Ti$_{2}$VO$_{5}$ [C2/c] was studied in r²SCAN+U, where its electron effective mass equals 1.70 m_e. CaInF$_{3}$ [R3m] was studied in r²SCAN, where its shear modulus μ equals 17.6 GPa, its E equals 45.9 GPa, its Poisson's ratio σ equals 0.30, its ρ$_{calc}$ equals 4.01 g/cm3, its bulk modulus (K) equals 31.7 GPa and its universal anisotropy factor A$_{U}$ equals 1.5. Bi5O7(NO3) [P21/c] was studied in r²SCAN, where its Bader volume averaged over Bi sites equals 21.7 Å^3, its Bader volume averaged over N sites equals 6.0 Å^3 and its Bader volume averaged over O sites equals 15.1 Å^3. Ca$_{4}$AgAuN$_{2}$ [Amm2] was studied in r²SCAN, where its Re(ε) at 633 nm equals 2.7 and its ε$_{2}$ at 633 nm equals 15. YPdAs [P$\bar{6}$2m] was studied in r²SCAN, where its Bader volume averaged over Y sites equals 14.8 Å^3, its Bader volume averaged over Pd sites equals 20.6 Å^3 and its Bader volume averaged over As sites equals 22.6 Å^3. Within r²SCAN, MnRhCuGa [F$\bar{4}$3m] is found to have a reflectance trough wavelength of 620 nm and a R at the reflectance dip of 49 %. C16H20INO2 [P-1] was studied in r²SCAN+rVV10, where its zz component of the N electric-field-gradient tensor in its principal axis system equals -3.33 ×10²¹ V/m², its EFG asymmetry parameter η at the N site equals 0.15, its absolute value of the nuclear quadrupole coupling constant of nitrogen equals 1.65 MHz, its highest NQR transition frequency for N equals 1.30 MHz, its zz component of the I electric-field-gradient tensor in its principal axis system equals 6.89 ×10²¹ V/m² and its EFG asymmetry parameter η at the I site equals 0.60. CoRh$_{3}$Ir$_{4}$ [C2/m] was studied in r²SCAN+SOC, where its MCA constant equals 1.94 MJ/m³ and its magnetocrystalline anisotropy energy equals 1.3 meV per magnetic atom. La6CuAg5 [Cmmm] was studied in r²SCAN, where its 5d-projected local density of states at the Fermi level per eV per lanthanum atom equals 1.07, its 4f-projected local density of states at the Fermi level per eV per lanthanum atom equals 0.12, its 3d-projected local density of states at the Fermi level per eV per copper atom equals 0.11 and its 4d-projected local density of states at the Fermi level per eV per silver atom equals 0.068. LaFe$_{4}$Ga$_{8}$ [I4/mmm] was studied in r²SCAN, where its 4s-projected electron count per Ga site in the occupied bands equals 1.1, its band center ε_4s − E$_{F}$ of occupied Ga states equals -6.73 eV, its 4p-projected electron count per Ga site in the occupied bands equals 2.2 and its band center ε_4p − E$_{F}$ of occupied Ga states equals -4.02 eV. Within r²SCAN+rVV10, Cu$_{2}$GeTe$_{2}$ [C2/c] is found to have a zz component of the Cu electric-field-gradient tensor in its principal axis system of 4.83 ×10²¹ V/m², an EFG asymmetry parameter η at the Cu site of 0.34, an absolute value of the nuclear quadrupole coupling constant of copper of 25.7 MHz, a highest NQR transition frequency for Cu of 13.1 MHz, a zz component of the Ge electric-field-gradient tensor in its principal axis system of -5.65 ×10²¹ V/m² and an EFG asymmetry parameter η at the Ge site of 0.83. Mg$_{5}$Ga [P$\bar{6}$m2] was studied in r²SCAN, where its unscreened Drude plasma energy equals 6.81 eV, its smallest eigenvalue of the unscreened plasma frequency tensor equals 6.74 eV, its lowest plasmon energy equals 11.59 eV, its LSPR quality factor −ε′/ε″ (λ = 633 nm) equals 2.5, its fraction of incident sunlight absorbed by an opaque specimen equals 12 % and its fraction of daylight transmitted by a 10-nm-thick film equals 20 %. Within r²SCAN+rVV10, C$_{14}$H$_{8}$N$_{6}$Ni$_{2}$ [C2/c] is found to have a magnetic moment of 0.03 μB per atom. Within r²SCAN, LaScGa$_{2}$ [Fm$\bar{3}$m] is found to have an interband ε$_{2}$ at 0.5 eV of 7.0, an interband ε$_{2}$ at 0.75 eV of 24, an interband ε$_{2}$ at 1 eV of 35, an interband ε$_{2}$ at 1.25 eV of 43, an interband ε$_{2}$ at 1.5 eV of 40 and an interband ε$_{2}$ at 2 eV of 26. LiYbSb [Pnma] was studied in r²SCAN, where its bulk modulus B equals 40 GPa. Within r²SCAN, Mg$_{4}$Ni$_{3}$Sn$_{8}$ [P$\bar{4}$m2] is found to have a Bader volume averaged over Mg sites of 6.7 Å^3, a Bader volume averaged over Ni sites of 18.1 Å^3 and a Bader volume averaged over Sn sites of 30.2 Å^3.